Simulation summary

- α-quartz SiO2(0001) with 9.7 F per nm², etch step (*O)2SiF2 + CF4(g) → (*O)SiF3 + *OCF3 (CF4 breaking the Si-O back bond), 1.44 nm² cell: r2SCAN+rVV10 (remark: so low a frequency is only rough) lower bound on the magnitude of the TS imaginary frequency 132 cm-1